Calculated properties

Mn3Sn (No. 221); SevenNet-0 (machine-learned potential) (remark: not the ground state); formation energy 0.1 eV per atom
NbTiSi4 (Amm2); HSE06 (remark: doubtful: it includes the strain energy of another functional's geometry); formation energy -0.5 eV per atom
HgSbP (No. 8); r²SCAN (remark: doubtful: it includes the strain energy of another functional's geometry); formation energy 0.1 eV per atom
InGa5NPSb4 (Pmm2); PBEsol; formation energy -0.1 eV per atom
Hf2ZrS4Se2 (Cm); rVV10; formation energy -1.6 eV per atom
Hf2TiRh3 (No. 123); HSE06 (remark: doubtful: it includes the strain energy of another functional's geometry); formation energy -1.0 eV per atom
Zn2GeSiBiSb3 (No. 1); optB88-vdW (remark: doubtful: it includes the strain energy of another functional's geometry); formation energy 0.1 eV per atom
Bi2GaO4F (No. 12); r²SCAN+D3(BJ); formation energy -1.7 eV per atom
TlIn3H4S4 (No. 1); MACE-MPA-0+D3(BJ) (machine-learned potential) (remark: doubtful: it relaxed to a cell whose proportions differ from the given one's by over 8%); formation energy -0.4 eV per atom
SnGe8Si3 (P3m1); PBEsol; formation energy 0.1 eV per atom
BaIn2Te2Se2 (C2); r²SCAN; formation energy -1.1 eV per atom
Hf4Sn2Bi5Sb (No. 42); MACE-MPA-0 (machine-learned potential); formation energy -0.1 eV per atom
Fe8In (No. 139); LDA (remark: doubtful: it includes the strain energy of another functional's geometry); formation energy 0.2 eV per atom
Sc4TiVPd6 (C2/m); AM05 (remark: doubtful: it includes the strain energy of another functional's geometry); formation energy -0.6 eV per atom
HfZr2S3Te3 (No. 8); HSE06+D3(BJ); formation energy -1.4 eV per atom
CdMg4Se4Te (No. 44); PBEsol; formation energy -1.0 eV per atom
Cu2CdSnSe2Te2 (No. 42); rSCAN (remark: doubtful: it includes the strain energy of another functional's geometry); formation energy -0.3 eV per atom
Rb2N3I (P4/mbm); HSE06; formation energy -0.6 eV per atom
KLu2NbO6 (No. 12); r²SCAN+D3(BJ) (remark: doubtful: it includes the strain energy of another functional's geometry); formation energy -3.3 eV per atom
Ag3NbS2Se2 (No. 35); PET-OMat-S (machine-learned potential); formation energy -0.5 eV per atom
Sc6InYN8 (No. 160); r²SCAN; formation energy -1.9 eV per atom
Li2MgGa (Fm-3m); PBEsol; formation energy -0.2 eV per atom
Ca2Os2Ge2C (No. 12); LDA (remark: doubtful: it includes the strain energy of another functional's geometry); formation energy -0.4 eV per atom
Cu2ZnSnS2Se2 (No. 42); rev-vdW-DF2 (remark: doubtful: it includes the strain energy of another functional's geometry); formation energy -0.5 eV per atom
Al3AsSb2 (No. 44); r²SCAN; formation energy -0.4 eV per atom
Al4Se3SCl4 (No. 156); rVV10; formation energy -1.3 eV per atom
CaY3Pt4Mg2 (No. 5); HSE06; formation energy -1.1 eV per atom
AlPS3Se (No. 1); LDA (remark: doubtful: it includes the strain energy of another functional's geometry); formation energy -0.6 eV per atom
Zn2AgB (No. 160); HSE06 (remark: doubtful: it includes the strain energy of another functional's geometry); formation energy 0.6 eV per atom
Ga3AlNAs3 (No. 25); MS-PBEl (remark: doubtful: it includes the strain energy of another functional's geometry); formation energy -0.2 eV per atom
CoPt5 (No. 123); MACE-MPA-0 (machine-learned potential); formation energy -0.1 eV per atom
CaNiZn4 (No. 187); r²SCAN; formation energy -0.3 eV per atom